DFT results

Crystal & Symmetry & Case & Functional & Remark & E$_{surf}$ [J/m2] \\
\hline
niobium tantalum silicide (NbTaSi$_{2}$) & Amm2, no. 38 & (010) slab, film thickness 6.5 Å & RPBE & doubtful: it includes the strain energy of another functional's geometry & 1.94 \\
B4 zinc oxide(10$\bar{1}$0) surface & - & film thickness 5.7 Å & MACE-MPA-0 (machine-learned potential) & - & 0.81 \\
Zn$_{3}$S$_{2}$Se(010) surface & Imm2, no. 44 & film thickness 17.3 Å & Stillinger-Weber (force field) & - & 1.14 \\
rock-salt hafnium nitride(110) surface & Fm$\bar{3}$m, no. 225 & film thickness 6.4 Å & PBEsol & - & 3.09 \\